First-principles data

When neutral interstitial Cs (Csᵢ) in orthorhombic Cs₂PbO₃ [Cmcm, No. 63] (relative to the pure elements, supercell of 36 atoms) is calculated with MACE-MPA-0+D3(BJ) (machine-learned potential), the formation energy E_f is 0.87 eV.
We ran PBEsol on a (001)-oriented surface of orthorhombic iron diantimonide [Pnnm, No. 58] (t_film = 6.2 Å) (remark: doubtful) and found that its specific surface energy is 1.29 J m⁻².
When a (010)-oriented surface of monoclinic ordered Hf₀.₅Zr₀.₅O₂ [Pc, No. 7] (t_film = 5.2 Å) is calculated with PBEsol, the electron affinity χ is 3.39 eV.
When a nanosheet of monoclinic ordered W₀.₅Mo₀.₅SSe [Cm, No. 8] (thickness of 2 layers) is calculated with LDA (remark: doubtful), the electron affinity χ is 4.22 eV.
When a neutral Fe vacancy (site 1 of 3) in InFe3O6 [R3] (40-atom cell) is calculated with PBEsol, the average outward movement of the atoms coordinating the defect site is 0.128 Å and the max. displacement of host atoms is 0.296 Å.
We ran PBEsol on ε-FeSi [P213] and found that its average volume per atom is 10.7 Å³ per atom.
We ran WC on tetragonal indium monobismuthide [P4/nmm, No. 129] and found that its near-Fermi-level density of states (DOS, window half-width ≈ 0.4 eV) is 0.343 states/eV per atom.
When orthorhombic YSc₂InAlN₅ [Imm2, No. 44] is calculated with LDA (remark: doubtful: it includes the strain energy of another functional's geometry), the formation energy referenced to the Imm2 phases of Sc₃InAlN₅ and Y₃InAlN₅ is 5.507 meV atom⁻¹.